Computed values

Calculations on holes in rhombohedral LaAlO3 [R-3c] with r²SCAN+SOC yield a Seebeck coefficient at 300 K and a carrier concentration of 1e+18 cm⁻³ of 739 μV/K, a Seebeck coefficient at 300 K and a carrier concentration of 1e+19 cm⁻³ of 541 μV/K, a Seebeck coefficient at 300 K and a carrier concentration of 1e+20 cm⁻³ of 345 μV/K and a Seebeck coefficient at 300 K and a carrier concentration of 1e+21 cm⁻³ of 167 μV/K.
With r²SCAN+SOC, we obtain for n-type conduction in C₄H₉NaO₇ [P1̄] a Seebeck coefficient at 300 K and a carrier concentration of 1e+18 cm⁻³ of -656 μV/K, a Seebeck coefficient at 300 K and a carrier concentration of 1e+19 cm⁻³ of -458 μV/K, a Seebeck coefficient at 300 K and a carrier concentration of 1e+20 cm⁻³ of -260 μV/K and a Seebeck coefficient at 300 K and a carrier concentration of 1e+21 cm⁻³ of -78 μV/K.
Calculations on n-type conduction in K₂Pb(OH)₆ [R3̄] with r²SCAN+SOC yield a Seebeck coefficient at 300 K and a carrier concentration of 1e+18 cm⁻³ of -404 μV/K, a Seebeck coefficient at 300 K and a carrier concentration of 1e+19 cm⁻³ of -214 μV/K and a Seebeck coefficient at 300 K and a carrier concentration of 1e+20 cm⁻³ of -69 μV/K.
With HSE06+SOC, we obtain for n-type conduction in Lu₂MoO₆ [C2/c] (remark: The electrons are so heavy that they may hop rather than move in bands, which the calculation assumes) a Seebeck coefficient at 300 K and a carrier concentration of 1e+18 cm⁻³ of -689 μV/K, a Seebeck coefficient at 300 K and a carrier concentration of 1e+19 cm⁻³ of -490 μV/K, a Seebeck coefficient at 300 K and a carrier concentration of 1e+20 cm⁻³ of -291 μV/K and a Seebeck coefficient at 300 K and a carrier concentration of 1e+21 cm⁻³ of -88 μV/K.
With HSE06+SOC, we obtain for electrons in Cu2InAlSe2S2 [P1] a Seebeck coefficient at 300 K and a carrier concentration of 1e+18 cm⁻³ of -276 μV/K, a Seebeck coefficient at 300 K and a carrier concentration of 1e+19 cm⁻³ of -108 μV/K and a Seebeck coefficient at 300 K and a carrier concentration of 1e+20 cm⁻³ of -29 μV/K.
With r²SCAN+SOC, we obtain for n-type conduction in cubic K₂SiF₆ a Seebeck coefficient at 300 K and a carrier concentration of 1e+18 cm⁻³ of -420 μV/K, a Seebeck coefficient at 300 K and a carrier concentration of 1e+19 cm⁻³ of -228 μV/K and a Seebeck coefficient at 300 K and a carrier concentration of 1e+20 cm⁻³ of -76 μV/K.
With HSE06+SOC, we obtain for n-type conduction in Sc₂S₃ [Fddd] a Seebeck coefficient at 300 K and a carrier concentration of 1e+18 cm⁻³ of -512 μV/K, a Seebeck coefficient at 300 K and a carrier concentration of 1e+19 cm⁻³ of -316 μV/K, a Seebeck coefficient at 300 K and a carrier concentration of 1e+20 cm⁻³ of -142 μV/K and a Seebeck coefficient at 300 K and a carrier concentration of 1e+21 cm⁻³ of -32 μV/K.
With r²SCAN+SOC, we obtain for electrons in Na3AgS2 [Ibam] a Seebeck coefficient at 300 K and a carrier concentration of 1e+18 cm⁻³ of -381 μV/K, a Seebeck coefficient at 300 K and a carrier concentration of 1e+19 cm⁻³ of -193 μV/K and a Seebeck coefficient at 300 K and a carrier concentration of 1e+20 cm⁻³ of -59 μV/K.
Calculations on n-type conduction in Ba₄BiAsO [I4mm] with r²SCAN+SOC (remark: The undoped crystal's own electrons and holes change the coefficient by 10 μV/K or more up to 10¹⁸ per cm³ at 600 K and up to 10¹⁹ at 900 K, and the second set's often at heavier doping and lower temperature too. Those values hang on the gap, and on giving electrons and holes the same relaxation time. r2SCAN usually makes a gap too narrow. HSE06 gives these bands a gap of 0.70 eV) yield a Seebeck coefficient at 300 K and a carrier concentration of 1e+18 cm⁻³ of -340 μV/K, a Seebeck coefficient at 300 K and a carrier concentration of 1e+19 cm⁻³ of -160 μV/K, a Seebeck coefficient at 300 K and a carrier concentration of 1e+20 cm⁻³ of -50 μV/K and a Seebeck coefficient at 300 K and a carrier concentration of 1e+21 cm⁻³ of -36 μV/K.
Calculations on hole transport in Bi₂O₂Se [C2/c] with r²SCAN+SOC (remark: The undoped crystal's own electrons and holes change the coefficient by 10 μV/K or more up to 10¹⁸ per cm³ at 900 K, and the second set's often at heavier doping and lower temperature too. Those values hang on the gap, and on giving electrons and holes the same relaxation time. r2SCAN usually makes a gap too narrow. HSE06 gives these bands a gap of 1.41 eV) yield a Seebeck coefficient at 300 K and a carrier concentration of 1e+18 cm⁻³ of 662 μV/K, a Seebeck coefficient at 300 K and a carrier concentration of 1e+19 cm⁻³ of 465 μV/K, a Seebeck coefficient at 300 K and a carrier concentration of 1e+20 cm⁻³ of 275 μV/K and a Seebeck coefficient at 300 K and a carrier concentration of 1e+21 cm⁻³ of 123 μV/K.
With HSE06+SOC, we obtain for n-type conduction in BaSbO(BO₃) [Pnma] a Seebeck coefficient at 300 K and a carrier concentration of 1e+18 cm⁻³ of -545 μV/K, a Seebeck coefficient at 300 K and a carrier concentration of 1e+19 cm⁻³ of -349 μV/K, a Seebeck coefficient at 300 K and a carrier concentration of 1e+20 cm⁻³ of -169 μV/K and a Seebeck coefficient at 300 K and a carrier concentration of 1e+21 cm⁻³ of -79 μV/K.
Calculations on hole transport in trirutile ZnSb₂O₆ with r²SCAN+SOC yield a Seebeck coefficient at 300 K and a carrier concentration of 1e+18 cm⁻³ of 738 μV/K, a Seebeck coefficient at 300 K and a carrier concentration of 1e+19 cm⁻³ of 540 μV/K, a Seebeck coefficient at 300 K and a carrier concentration of 1e+20 cm⁻³ of 343 μV/K and a Seebeck coefficient at 300 K and a carrier concentration of 1e+21 cm⁻³ of 152 μV/K.
Calculations on n-type conduction in SrGeO₃ [Pm3̄m] with r²SCAN+SOC (remark: The undoped crystal's own electrons and holes change the coefficient by 10 μV/K or more up to 10¹⁸ per cm³ at 900 K, and the second set's often at heavier doping and lower temperature too. Those values hang on the gap, and on giving electrons and holes the same relaxation time. r2SCAN usually makes a gap too narrow. HSE06 gives these bands a gap of 2.01 eV) yield a Seebeck coefficient at 300 K and a carrier concentration of 1e+18 cm⁻³ of -277 μV/K, a Seebeck coefficient at 300 K and a carrier concentration of 1e+19 cm⁻³ of -109 μV/K and a Seebeck coefficient at 300 K and a carrier concentration of 1e+20 cm⁻³ of -28 μV/K.
Calculations on hole transport in SnGe₇Te₈ [R3m] with HSE06+SOC yield a Seebeck coefficient at 300 K and a carrier concentration of 1e+18 cm⁻³ of 466 μV/K, a Seebeck coefficient at 300 K and a carrier concentration of 1e+19 cm⁻³ of 275 μV/K, a Seebeck coefficient at 300 K and a carrier concentration of 1e+20 cm⁻³ of 113 μV/K and a Seebeck coefficient at 300 K and a carrier concentration of 1e+21 cm⁻³ of 23 μV/K.
With r²SCAN+SOC, we obtain for hole transport in In₂GeS₄ [C2/m] (remark: The undoped crystal's own electrons and holes change the coefficient by 10 μV/K or more up to 10¹⁹ per cm³ at 900 K, and the second set's often at heavier doping and lower temperature too. Those values hang on the gap, and on giving electrons and holes the same relaxation time. r2SCAN usually makes a gap too narrow. HSE06 gives these bands a gap of 1.15 eV) a Seebeck coefficient at 300 K and a carrier concentration of 1e+18 cm⁻³ of 542 μV/K, a Seebeck coefficient at 300 K and a carrier concentration of 1e+19 cm⁻³ of 346 μV/K, a Seebeck coefficient at 300 K and a carrier concentration of 1e+20 cm⁻³ of 166 μV/K and a Seebeck coefficient at 300 K and a carrier concentration of 1e+21 cm⁻³ of 45 μV/K.
Calculations on n-type conduction in Ga₃VO₇ [R3m] with HSE06+SOC (remark: The electrons are so heavy that they may hop rather than move in bands, which the calculation assumes) yield a Seebeck coefficient at 300 K and a carrier concentration of 1e+18 cm⁻³ of -837 μV/K, a Seebeck coefficient at 300 K and a carrier concentration of 1e+19 cm⁻³ of -639 μV/K, a Seebeck coefficient at 300 K and a carrier concentration of 1e+20 cm⁻³ of -441 μV/K and a Seebeck coefficient at 300 K and a carrier concentration of 1e+21 cm⁻³ of -243 μV/K.
With r²SCAN+SOC, we obtain for hole transport in HoAgPb [P6₃mc] (remark: The undoped crystal's own electrons and holes change the coefficient by 10 μV/K or more up to 10²⁰ per cm³ at 300 K, up to 10²¹ at 600 K and up to 10²¹ at 900 K, and the second set's often at heavier doping and lower temperature too. Those values, of which some even have their sign reversed, hang on the overlap, and on giving electrons and holes the same relaxation time. r2SCAN can close a real gap) a Seebeck coefficient at 300 K and a carrier concentration of 1e+18 cm⁻³ of -15 μV/K, a Seebeck coefficient at 300 K and a carrier concentration of 1e+19 cm⁻³ of -15 μV/K, a Seebeck coefficient at 300 K and a carrier concentration of 1e+20 cm⁻³ of -15 μV/K and a Seebeck coefficient at 300 K and a carrier concentration of 1e+21 cm⁻³ of 10 μV/K.
With r²SCAN+SOC, we obtain for hole transport in BaAg₂GeS₄ [I4̄2m] a Seebeck coefficient at 300 K and a carrier concentration of 1e+18 cm⁻³ of 425 μV/K, a Seebeck coefficient at 300 K and a carrier concentration of 1e+19 cm⁻³ of 233 μV/K, a Seebeck coefficient at 300 K and a carrier concentration of 1e+20 cm⁻³ of 80 μV/K and a Seebeck coefficient at 300 K and a carrier concentration of 1e+21 cm⁻³ of 44 μV/K.
With HSE06+SOC, we obtain for hole transport in Ba(N₃)₂ [P2₁/m] a Seebeck coefficient at 300 K and a carrier concentration of 1e+18 cm⁻³ of 676 μV/K, a Seebeck coefficient at 300 K and a carrier concentration of 1e+19 cm⁻³ of 478 μV/K, a Seebeck coefficient at 300 K and a carrier concentration of 1e+20 cm⁻³ of 282 μV/K and a Seebeck coefficient at 300 K and a carrier concentration of 1e+21 cm⁻³ of 116 μV/K.
With HSE06+SOC, we obtain for n-type conduction in Y₂VO₄(PO₄) [I4̄m2] a Seebeck coefficient at 300 K and a carrier concentration of 1e+18 cm⁻³ of -564 μV/K, a Seebeck coefficient at 300 K and a carrier concentration of 1e+19 cm⁻³ of -367 μV/K, a Seebeck coefficient at 300 K and a carrier concentration of 1e+20 cm⁻³ of -181 μV/K and a Seebeck coefficient at 300 K and a carrier concentration of 1e+21 cm⁻³ of -53 μV/K.
Calculations on holes in BaCaGeS4 [P21/m] with HSE06+SOC yield a Seebeck coefficient at 300 K and a carrier concentration of 1e+18 cm⁻³ of 555 μV/K, a Seebeck coefficient at 300 K and a carrier concentration of 1e+19 cm⁻³ of 359 μV/K, a Seebeck coefficient at 300 K and a carrier concentration of 1e+20 cm⁻³ of 182 μV/K and a Seebeck coefficient at 300 K and a carrier concentration of 1e+21 cm⁻³ of 42 μV/K.
With r²SCAN+SOC, we obtain for hole transport in beta-MgCl₂ [P3̄m1] a Seebeck coefficient at 300 K and a carrier concentration of 1e+18 cm⁻³ of 612 μV/K, a Seebeck coefficient at 300 K and a carrier concentration of 1e+19 cm⁻³ of 414 μV/K, a Seebeck coefficient at 300 K and a carrier concentration of 1e+20 cm⁻³ of 220 μV/K and a Seebeck coefficient at 300 K and a carrier concentration of 1e+21 cm⁻³ of 66 μV/K.
With r²SCAN+SOC, we obtain for hole transport in Ag₂CuTaTe₄ [P4̄2m] a Seebeck coefficient at 300 K and a carrier concentration of 1e+18 cm⁻³ of 436 μV/K, a Seebeck coefficient at 300 K and a carrier concentration of 1e+19 cm⁻³ of 245 μV/K, a Seebeck coefficient at 300 K and a carrier concentration of 1e+20 cm⁻³ of 107 μV/K and a Seebeck coefficient at 300 K and a carrier concentration of 1e+21 cm⁻³ of 41 μV/K.
With r²SCAN+SOC, we obtain for electrons in CaAl2Si2-type BaCd2As2 [P-3m1] (remark: The undoped crystal's own electrons and holes change the coefficient by 10 μV/K or more up to 10¹⁸ per cm³ at 900 K, and the second set's often at heavier doping and lower temperature too. Those values hang on the gap, and on giving electrons and holes the same relaxation time. r2SCAN usually makes a gap too narrow. HSE06 gives these bands a gap of 0.88 eV) a Seebeck coefficient at 300 K and a carrier concentration of 1e+18 cm⁻³ of -378 μV/K, a Seebeck coefficient at 300 K and a carrier concentration of 1e+19 cm⁻³ of -187 μV/K and a Seebeck coefficient at 300 K and a carrier concentration of 1e+20 cm⁻³ of -46 μV/K.
Calculations on hole transport in Ba₂SrMoO₆ [I4/m] with HSE06+SOC yield a Seebeck coefficient at 300 K and a carrier concentration of 1e+18 cm⁻³ of 801 μV/K, a Seebeck coefficient at 300 K and a carrier concentration of 1e+19 cm⁻³ of 603 μV/K, a Seebeck coefficient at 300 K and a carrier concentration of 1e+20 cm⁻³ of 404 μV/K and a Seebeck coefficient at 300 K and a carrier concentration of 1e+21 cm⁻³ of 205 μV/K.
With r²SCAN+SOC, we obtain for hole transport in PrBi₂O₄Br [P4/mmm] a Seebeck coefficient at 300 K and a carrier concentration of 1e+18 cm⁻³ of 588 μV/K, a Seebeck coefficient at 300 K and a carrier concentration of 1e+19 cm⁻³ of 391 μV/K, a Seebeck coefficient at 300 K and a carrier concentration of 1e+20 cm⁻³ of 203 μV/K and a Seebeck coefficient at 300 K and a carrier concentration of 1e+21 cm⁻³ of 77 μV/K.
Calculations on holes in AuGe2S2 [C2/m] with HSE06+SOC yield a Seebeck coefficient at 300 K and a carrier concentration of 1e+18 cm⁻³ of 16 μV/K, a Seebeck coefficient at 300 K and a carrier concentration of 1e+19 cm⁻³ of 16 μV/K, a Seebeck coefficient at 300 K and a carrier concentration of 1e+20 cm⁻³ of 15 μV/K and a Seebeck coefficient at 300 K and a carrier concentration of 1e+21 cm⁻³ of 10 μV/K.
Calculations on hole transport in BaZnO₂ [P3₁21] with r²SCAN+SOC yield a Seebeck coefficient at 300 K and a carrier concentration of 1e+18 cm⁻³ of 688 μV/K, a Seebeck coefficient at 300 K and a carrier concentration of 1e+19 cm⁻³ of 490 μV/K, a Seebeck coefficient at 300 K and a carrier concentration of 1e+20 cm⁻³ of 298 μV/K and a Seebeck coefficient at 300 K and a carrier concentration of 1e+21 cm⁻³ of 136 μV/K.
Calculations on hole transport in BaBiO₂(NO₃) [Cm] with r²SCAN+SOC yield a Seebeck coefficient at 300 K and a carrier concentration of 1e+18 cm⁻³ of 616 μV/K, a Seebeck coefficient at 300 K and a carrier concentration of 1e+19 cm⁻³ of 418 μV/K, a Seebeck coefficient at 300 K and a carrier concentration of 1e+20 cm⁻³ of 227 μV/K and a Seebeck coefficient at 300 K and a carrier concentration of 1e+21 cm⁻³ of 73 μV/K.
Calculations on hole transport in Cu₂MgSiSe₄ [I4̄2m] with r²SCAN+SOC yield a Seebeck coefficient at 300 K and a carrier concentration of 1e+18 cm⁻³ of 547 μV/K, a Seebeck coefficient at 300 K and a carrier concentration of 1e+19 cm⁻³ of 353 μV/K, a Seebeck coefficient at 300 K and a carrier concentration of 1e+20 cm⁻³ of 183 μV/K and a Seebeck coefficient at 300 K and a carrier concentration of 1e+21 cm⁻³ of 79 μV/K.
Calculations on holes in Ca2SeS [P4/nmm] with HSE06+SOC yield a Seebeck coefficient at 300 K and a carrier concentration of 1e+18 cm⁻³ of 451 μV/K, a Seebeck coefficient at 300 K and a carrier concentration of 1e+19 cm⁻³ of 262 μV/K, a Seebeck coefficient at 300 K and a carrier concentration of 1e+20 cm⁻³ of 117 μV/K and a Seebeck coefficient at 300 K and a carrier concentration of 1e+21 cm⁻³ of 30 μV/K.
Calculations on electrons in MgGeSb2 [I-42d] with HSE06+SOC yield a Seebeck coefficient at 300 K and a carrier concentration of 1e+18 cm⁻³ of -411 μV/K, a Seebeck coefficient at 300 K and a carrier concentration of 1e+19 cm⁻³ of -239 μV/K, a Seebeck coefficient at 300 K and a carrier concentration of 1e+20 cm⁻³ of -128 μV/K and a Seebeck coefficient at 300 K and a carrier concentration of 1e+21 cm⁻³ of -46 μV/K.